First-principles data

compound & symmetry & method & result \\
\hline
MgTa2Ti & P4/mmm & HSE06 & elastic constant C$_{44}$ 59.26 GPa \\
IrIn2 & P4/mmm & r2SCAN & electron-phonon resistivity at 300 K 9.9 μΩ-cm \\